First-principles data

When orthorhombic Ga4 Ti3 V1 (space group Pmma, no. 51) is calculated with r2SCAN, the shear modulus is 79 GPa and the tensile modulus is 195 GPa.
When Ni3Nb7O20 (space group P-1) is calculated with r2SCAN, the atomic volume is 11.4 Å³ per atom.
When rhombohedral Cr1 Fe1 In2 O6 (space group R3, no. 146) is calculated with HSE06, the magnetization M is 0.20 Bohr magnetons per atom.
When antifluorite potassium oxide is calculated with DD-r2SCANH, the calculated energy band gap is 4.82 eV.
When La3ThW6O24 (space group P1) is calculated with HSE06, the density is 6.92 g/cc.
We ran r2SCAN on tetragonal Hf3 Ni6 Si8 (space group P4/mmm, no. 123) and found that its bulk elastic modulus is 182 GPa.
When monoclinic Ca2 Li1 Mg11 N12 Sr3 Y1 (space group Cm, no. 8) is calculated with r2SCAN, the bulk elastic modulus is 109 GPa.
When Ga(NH2)F2 (space group P212121) is calculated with vdW-DF3-opt2, the atomic volume is 9.3 Å³ per atom.
We ran r2SCAN on trigonal C3 V4 Zn2 (space group P-3m1, no. 164) and found that its density is 6.27 g/cc, its formation energy with respect to competing phases is 55 meV per atom, its cohesive energy is 5.38 eV atom⁻¹ and its density of states at the Fermi energy is 0.44 per eV per atom.
When a neutral Ca vacancy defect (Vac_{Ca}) in orthorhombic Au3 Ca8 Si12 (space group Amm2, no. 38) (Ca-rich) is calculated with r2SCAN, the E_f is 3.55 eV.
We ran r2SCAN on the cubic Fe2 Sc1 Ta1 (311) surface (space group Fm-3m, no. 225) and found that its surface energy is 2.31 J/m².
When tetragonal Fe2 Sb1 (space group P4/nmm, no. 129) is calculated with r2SCAN, the largest site-resolved magnetic moment is 2.87 μB, the magnetic polarization J is 0.00 T, the magnitude of the spin polarisation P at the Fermi energy is 0.00 % and the min(E_non-FM) − EFM is -17 meV per magnetic atom.
We ran RPBE on the orthorhombic Bi1 Cd1 Pd1 Pt1 (010) surface (space group Cmcm, no. 63) (slab: large) and found that its H adsorption energy (RPBE) is -0.13 eV, its S adsorption energy (RPBE) is -0.06 eV and its hydrogen adsorption energy minus sulfur adsorption energy calculated with the RPBE functional is -0.07 eV.
When a neutral O vacancy in BeCo2Al6O12 (space group R-3m) (O-rich) is calculated with r2SCAN+U, the E_f is 6.69 eV.
When tetragonal C4 Nb1 Ta1 Ti2 (space group I-4m2, no. 119) is calculated with PBEsol, the shear modulus is 220 GPa and the tensile modulus is 531 GPa.
We ran r2SCAN+rVV10 on tetragonal As4 Cd1 Ga2 Si1 (space group I-42m, no. 121) and found that its ΔEf is -0.30 eV atom⁻¹.